Computed values

RuTaO4 (I41md) / DFT-HSE06 / calculated VBM–CBM gap 1.4 eV
KCaFeCl5 (C2/c) / DFT-HSE06 / calculated VBM–CBM gap 3.7 eV
Np$_3$InRb$_4$S$_8$ (R$\bar{3}$m) / r²SCAN+rVV10 / formation enthalpy -1.7 eV per atom
RuNbAs (P$\bar{6}$2m) / DFT-r2SCAN / mean Bader atomic volume of niobium 13.9 Å3 / mean Bader atomic volume of ruthenium 16.1 Å3 / mean Bader atomic volume of arsenic 16.1 Å3
C$_{12}$H$_{12}$Cl$_4$N$_2$Pt (P$\bar{1}$) / r²SCAN+rVV10 shifted to the HSE06 gap / refractive index n (λ → ∞) 1.95 / high-frequency dielectric constant 3.81 / 589 nm refractive index 2.14 / optical birefringence (λ → ∞) 0.587 / birefringence Δn at 589 nm 0.777 / absorption threshold for vertical transitions at α = 1 μm⁻¹ 2.13 eV
CuGe (P63/mmc) / DFT-r2SCAN (remark: metallic, and in good metals electrons carry most of the heat) / electronic heat conductivity λ$_e$ at 300 K by the Wiedemann–Franz–Lorenz law 74 W/(m K) / Pugh's ratio B/G 3.03 / compressional wave velocity 4.58 km/s / transverse elastic wave velocity v$_t$ 2.19 km/s / Debye velocity 2.46 km/s / Θ$_D$ 296 K / κ$_{ph}$,min 0.81 W/(m K)
AgBa$_6$Se$_2$I$_3$ (C2/m) / r²SCAN+rVV10 / modulus of the Ag atomic spin moment with SO coupling 0.22 μ_B
SnPu$_3$Rb$_3$Se$_8$ (R$\bar{3}$m) / r²SCAN+rVV10 / EFG V$_{zz}$ (Rb) -5.03 ×10²¹ V/m² / Rb-site field-gradient asymmetry parameter 0.27 / Rb quadrupolar coupling magnitude 16.3 MHz / highest NQR transition frequency for Rb 8.23 MHz / EFG V$_{zz}$ (Sn) -1.55 ×10²¹ V/m² / Sn-site field-gradient asymmetry parameter 0.00